Computed values

| formula | symmetry | theory | remark | energy of mixing ΔE<sub>mix</sub> (reference states: ZnGeTe and ZnGeSe, both in space group P3m1) [meV/atom] |
|---|---|---|---|---|
| ordered ZnGeTe<sub>0.75</sub>Se<sub>0.25</sub> | P3m1 | vdW-DF3-opt2 | doubtful: the cell and its end members may not have kept one structure | 6.454 |